DFT results

| Compound | Space group | Case | Theory | Remark | Result |
|---|---|---|---|---|---|
| solid Cr(C7H5F3)(CO)3 (C7H5F3 has SMILES FC(F)(F)c1ccccc1) | - | crystalline molecular solid, P21/c symmetry, primitive-cell Z = 4 | r2SCAN-D4//rev-vdW-DF2 | the same calculation in rev-vdW-DF2 missed its lab check on differences between like compounds; a free molecule wasn't fully relaxed | sublimation energy at 0 K without ZPE 100.9 kJ mol⁻¹; solid-to-gas enthalpy change at 298 K 94.8 kJ mol⁻¹; DFT-D4 dispersion term in the electronic sublimation energy 50.9 kJ mol⁻¹ |
| 4H-SiC | P6₃mc | Al_Si-Ge_Si, 4H polytype, charge 0, spin 1/2, on the hexagonal site of Si and the hexagonal site of Si, about C1 symmetry, nucleus: Al with 4 C at 1.96 to 2.01 Å, part of the defect, 2.01 Å from the atom with the most spin | DD-PBE0 on HSE06 geometries | probably depends on the cell's size | ²⁷Al CQ 6.22 MHz; spin density integrated over the atom's Voronoi cell 0.021 electrons |
| amorphous indium-zinc oxide (5:1 In:Zn) | - | O atom (bonded to 4 In at 2.14 to 2.27 Å), defect-free, melt-quenched sample 3 | HSE06 on r2SCAN geometries | such values missed their lab check; a learned potential made the glass | ¹⁷O quadrupolar coupling constant C_Q 1.89 MHz |
| step N₂H₄* → NH₂NH* + H* on hfac-precovered Rh(211) (1.7 hfac/nm²) | - | 1.78 nm² cell, hfac: hexafluoroacetylacetonate | harmonic transition-state theory on optB88-vdW//rev-vdW-DF2 | the same calculation in rev-vdW-DF2 missed its lab check on clean surfaces' barriers; the layer has a lower arrangement that the search missed; the barrier may be too high, as the path starts above the reactants' lowest state; the layer rearranges into a higher form than its reference, and a lower one may exist; the search may have missed a lower arrangement of the layer; any barrier to entering the layer is left out | log10(reaction probability per collision from the gas) at 300 °C, site blocking by the layer ignored 0.0 |
| a-InGaZnO (In:Ga:Zn = 2:1:2) | - | O atom (bonded to 2 In and 2 Zn; 2.67 Å from the defect) at an O vacancy (charge 0; the missing O was bonded to 2 In and 1 Zn; nearest metals In at 1.9 Å, Zn at 2.3 Å, Zn at 2.6 Å, In at 2.7 Å and Zn at 3.2 Å) | r2SCAN meta-GGA | not checked against measurements; a learned potential made the glass; it may ionize in a larger cell; with the core hole its sign may differ | ΔEB(O 1s, initial state) with respect to the pristine-film O average -0.13 eV; initial-state O 1s core-level binding energy shift relative to the same atom in the defect-free structure 0.03 eV |
| WN | Pm-3m | interstitial bromine diffusion, resting configuration: Br substitutes for N and expels it, in 1 bar HBr + 1 bar H₂, ideal dilute solution without compound formation | PBEsol + harmonic transition-state theory on rescaled r2SCAN geometries and vibrations | not checked against measurements; the lowest interstitial has a host atom off its site, which may take a high barrier to reach; in the undisturbed crystal it would dissolve less, bind to vacancies much more strongly and perhaps move faster; the small cell strains the interstitial, raising its energy; one saddle of the network is mostly a move of host atoms, with an assumed prefactor; a lower path may have been missed | base-10 logarithm of the permeability in atoms per meter per second at 100 °C -116.4; base-10 logarithm of the permeability in atoms per meter per second at 400 °C -57.3; base-10 logarithm of the permeability in atoms per meter per second at 800 °C -29.8 |
| O interstitial near SiO₂ on polar-face 4H-SiC | - | 3.1 Å into the amorphous SiO2 from interface 1, the Si face, (0001), of 4H-SiC against SiO2, bonded to 1 O + 1 Si at charge 0, bonded to 2 Si at charge -2 | TASK | one site in one model; a metastable level in HSE06; the same calculation in HSE06 missed its lab check | ε(0/-1) − E_VBM, 4H-SiC 0.64 eV; ε(-1/-2) − E_VBM, 4H-SiC 0.72 eV |
| amorphous In-Ga-Zn oxide (In:Ga:Zn = 2:1:1) | - | O atom (neighbours Ga at 1.89 Å (which has 3 O), Zn at 1.98 Å (4 O), In at 2.09 Å (5 O); 2.6 Å from the defect) at an O vacancy (charge 0; the missing O was bonded to 2 In and 1 Ga; nearest metals Ga at 1.6 Å, In at 1.7 Å, In at 2.2 Å, Zn at 3.8 Å and In at 3.9 Å), 1 eV broadening, energy scale calibrated to ZnO's measured peak | r2SCAN with a full core hole | such values missed their lab check; a learned potential made the glass | rising-edge energy at 0.25 Mb in the O K-edge absorption spectrum 530.96 eV; intensity-weighted mean energy of the O K-edge absorption (528–548 eV) 538.40 eV; O K-edge XAS peak position (1st of 4 peaks) 533.3 eV; position of the 2nd of 4 oxygen K-edge absorption peaks 535.7 eV; hν at O K-edge XAS peak 3 of 4 537.7 eV; position of the 4th of 4 absorption peaks at the O K edge 541.5 eV |